Calculated properties

Al(CH3CH(CH2)CH3)2(iPr-amd) adsorbed on Al/Cu-terminated θ-CuAl2(101), iPr-amd: N,N'-diisopropylacetamidinate by detailed balance with unit sticking on r²SCAN+rVV10//rev-vdW-DF2 (remark: the same calculation in rev-vdW-DF2 missed its lab check on binding energies) -> log10 of the desorption rate constant in s⁻¹ at 200 °C 7.7, log10 of the desorption rate constant in s⁻¹ at 300 °C 10.0, log10 of the desorption rate constant in s⁻¹ at 400 °C 11.5